[DFT (PBEsol)] Y2Ni3TiGe4 (C222), Si substituting for Ge (site 1 of 3), 1 in 12: density of states within about 0.4 eV of the Fermi energy = 0.498 states/eV per atom
[hybrid DFT (HSE06)] MgCu2Zn4 (I4/mmm, No. 139), Ga on the Mg site, 1 in 4: density of states within about 0.4 eV of the Fermi energy = 0.271 states/eV per atom
[DFT-LDA] LaAg3Zn2 (P6/mmm, No. 191), neutral Ag antisite on the Zn site, 36-atom cell: density of states within about 0.4 eV of the Fermi energy = 0.553 states/eV per atom
[HSE12] MgLa2Si2 (P4/mbm), Ba substituting for La, 1 in 12: density of states within about 0.4 eV of the Fermi energy = 0.273 states/eV per atom